According to r²SCAN ΔSCF, Ta on Zr's site next to a vacancy of O in monoclinic ZrO2 (P21/c) (charge -3, on the O site with 3 Zr at 2.05 to 2.16 Å, atom: Zr with 6 O at 2.14 to 2.53 Å and 1 Ta at 2.77 Å, 1.9 Å from the defect) (remark: such values missed their lab check, which had only other elements) has an initial-state component of the zirconium 3d XPS chemical shift, referenced to the defect-free host of -2.00 eV.